Calculated properties

r2SCAN+SOC gives TaSeTe (P3m1) (remark: doubtful: it includes the strain energy of another functional's geometry) an enthalpy of formation of -0.62 eV/atom. DFT (PBEsol) gives Co incorporated on the Fe sublattice (CoFe) (site 1 of 4) in Sc3Fe8Ga (Cm) (1 in 24) (remark: doubtful: it relaxed to a cell whose proportions differ from the given one's by over 8%) a density of states within about 0.4 eV of the Fermi energy of 0.846 states/eV per atom, a spin polarisation near the Fermi level of -6.08 %, a total spin moment per cell of 33.47 μB and a largest local magnetic moment (spin contribution) of 1.731 μB. DFT (PBEsol) predicts that W incorporated on the Nb sublattice (WNb) (3-fold site) in Nb2CuCS2 (P3m1) (1 in 8) has a substitution energy of 1.77 eV. vdW-DF2 predicts that a free-standing 2D crystal of YHSe2 (P21/m) (2 layers) has a conduction band minimum below the vacuum level of 4.24 eV.